{"compound": "alpha-PbO", "space_group": "P4/nmm", "system": "neutral Pb vacancy, 32-atom cell", "method": "rev-vdW-DF2", "theoretical widest gap near the Fermi level [eV]": 1.506, "theoretical gap between filled and empty levels [eV]": 0.000, "measured": "undoped PbO (tetragonal, P4/nmm): band gap 1.9 eV (indirect)"}
{"compound": "Fe6Co6PtNi", "space_group": "P4mm", "system": "Ru substituting for Co (site 4 of 6), 16.7% Ru", "method": "PBE", "lattice constant a [Å]": 2.827, "lattice constant c [Å]": 20.95, "mean distance from the doped site to its 13 nearest neighbours [Å]": 2.735, "change in volume per atom [%]": 1.444}
{"compound": "Pb₄CdTe₅ (1 1 0)", "space_group": "I4/m, #87", "system": "7.1 Å film", "method": "PBEsol", "surface energy [J/m2]": 0.3}
{"compound": "InSbSeTe₂", "space_group": "R3m, #160", "system": "2D sheet, 1 layer", "method": "revPBE+D3(BJ)", "remark": "doubtful", "electron affinity [eV]": 4.8}
{"compound": "ordered Na₂Se₀.₅S₂.₅", "space_group": "Cm, #8", "method": "r2SCAN", "mean distance from S to its nearest neighbour [Å]": 2.150, "mean distance from Se to its nearest neighbour [Å]": 2.242}
{"compound": "PbSnTe2", "space_group": "P4/mmm", "method": "r2SCAN", "energy of formation [eV/atom]": -0.4}
{"compound": "3C-silicon carbide (1 1 0)", "system": "6.2 Å film, hydrogen-capped", "method": "PBE0@PBE", "theoretical smallest direct gap [eV]": 4.083, "measured": "bulk SiC (3C, F-43m): smallest direct gap 6.0 eV (298 K)"}
{"compound": "cubic rhenium trioxide", "space_group": "Pm3̄m, #221", "system": "neutral O vacancy, 32-atom cell", "method": "PBE", "remark": "doubtful", "density of states within about 0.4 eV of the Fermi level [states/eV per atom]": 0.317}
{"compound": "t-zirconia (1 0 0)", "system": "10.7 Å film", "method": "PBE", "remark": "doubtful: it includes the strain energy of another functional's geometry", "surface energy [J/m2]": 0.9, "measured": "ZrO2 (tetragonal, P42/nmc): mean surface energy 0.9 J/m² (powder, nanostructure, surface enthalpy, nanocrystalline, area from XRD crystallite size, oxide melt solution calorimetry)"}
{"compound": "YAl₃P₂N₂", "space_group": "Cm, #8", "method": "PBEsol", "hole mass (harmonic mean over directions) [m_e]": 0.502, "energy of mixing from YAl3N4 and YAl3P4 in the Cm structure [meV/atom]": 35.24}
{"compound": "Hf₂CSn MAX phase", "space_group": "P6₃/mmc, #194", "method": "PBEsol", "density of states within about 0.4 eV of the Fermi level [states/eV per atom]": 0.344}
{"compound": "2H-vanadium ditelluride", "space_group": "P6₃/mmc, #194", "system": "2D sheet, 1 layer", "method": "LDA", "net moment [μB/atom]": 0.3}